Simulation summary

When GaNi4Sc in F-43m is calculated with SevenNet-0 (machine-learned potential), the formation energy per atom is -0.45 eV atom⁻¹. We ran r2SCAN meta-GGA on CaO7Si2Sn in C2 and found that its electron effective mass m* is 0.46 m₀. When Ba2CaSnTe4 in P2/m is calculated with HLE17 (remark: doubtful), the electron effective mass m* is 0.49 m₀. When InS2Sc in R-3m is calculated with DFT (PBEsol), the formation energy per atom is -1.35 eV atom⁻¹.